Computed values

compound, symmetry, case, theory, silver acceptor depth relative to the valence band edge [eV], depth of the defect's deepest level from the nearer band edge [eV]
BeSe (beryllium selenide), P63mc, silver-on-beryllium substitution, "r²SCAN, against HSE06's band edges", 0.92, 0.92